DFT results

With r²SCAN, we obtain for strontium mononitride (C2/m) an elastic constant (C46) of -2.7 GPa. Calculations on CoBiAs (P2_1/c) with r²SCAN yield an elastic constant (C44) of 67.1 GPa, an elastic constant (C55) of 59.2 GPa, an elastic constant (C66) of 87.6 GPa, an elastic constant (C15) of 10.8 GPa, an elastic constant (C25) of -16.4 GPa and an elastic constant (C35) of -25.9 GPa. With r²SCAN, we obtain for Ta2Fe3Sn (P6_3/mmc) an elastic constant (C11) of 292 GPa, an elastic constant (C12) of 105 GPa, an elastic constant (C13) of 113 GPa, an elastic constant (C33) of 269 GPa and an elastic constant (C44) of 57.3 GPa. With r2SCAN+rVV10, we obtain for elemental bromine (Cmce) an elastic constant (C44) of 27.9 GPa, an elastic constant (C55) of 4.1 GPa and an elastic constant (C66) of 7.5 GPa.